First-principles data

Within r²SCAN+rVV10, C18H20Br2N4O6 in P-1 is found to have a principal component of the electric field gradient at the bromine site of 76.1 ×10²¹ V/m², a (Vxx − Vyy)/Vzz at the Br site of 0.09, an unsigned quadrupole coupling constant (QCC) of Br of 568 MHz and a maximum bromine nuclear quadrupole resonance (NQR) frequency of 285 MHz. Within r²SCAN, La₂Zn₇In in P-4m2, #115 is found to have an interband imaginary permittivity ε″ at 0.5 eV of 58, an interband imaginary permittivity ε″ at 0.75 eV of 43, an interband imaginary permittivity ε″ at 1 eV of 28, an interband imaginary permittivity ε″ at 1.25 eV of 23, an interband imaginary permittivity ε″ at 1.5 eV of 16 and an interband imaginary permittivity ε″ at 2 eV of 19. CaTeO4 in P2/c was studied in r²SCAN, where its elastic constant C11 equals 182 GPa, its elastic constant C12 equals 85.1 GPa, its elastic constant C13 equals 88.9 GPa, its elastic constant C22 equals 140 GPa, its elastic constant C23 equals 53.7 GPa and its elastic constant C33 equals 229 GPa. C32H16I2N8Sn in P-1 was studied in r²SCAN+rVV10, where its principal component of the electric field gradient at the tin site equals 13.1 ×10²¹ V/m², its (Vxx − Vyy)/Vzz at the Sn site equals 0.17, its principal component of the electric field gradient at the iodine site equals 40.7 ×10²¹ V/m², its (Vxx − Vyy)/Vzz at the I site equals 0.01, its unsigned quadrupole coupling constant (QCC) of I equals 677 MHz and its maximum iodine nuclear quadrupole resonance (NQR) frequency equals 203 MHz. ScMo₂B₂ in P4/mbm, #127 was studied in r²SCAN, where its average interband ε₂ between 800 and 2500 nm equals 22. Co₄SnS₈ in F-43m, #216 was studied in r²SCAN with spin–orbit coupling, where its spin-splitting energy ΔE (VB) equals 11 meV, its SOC-induced conduction-band spin splitting equals 0.00 meV and its CB spin-splitting coefficient α equals 0.08 eV Å. Within r²SCAN, TiNi₆Al₆ in Immm, #71 is found to have a plasma frequency of 2.98 eV, a square root of the mean-square Fermi velocity of 2.89 ×10⁵ m/s, an interconnect figure of merit ρλ of 18.7 ×10⁻¹⁶ Ω m², a minimum plasma frequency of 2.35 eV, a ħω_p (max) of 3.89 eV and a ρλ along the most favorable axis of 12.5 ×10⁻¹⁶ Ω m². Within r²SCAN, Sc₄AgZn₃ in P4/mmm, #123 is found to have a modulus of rigidity of 45.0 GPa, a tensile modulus of 114 GPa, a lateral contraction ratio ν of 0.27, a density of 5.33 g/cm³, a bulk modulus of 83.8 GPa and a universal anisotropy of 1.3.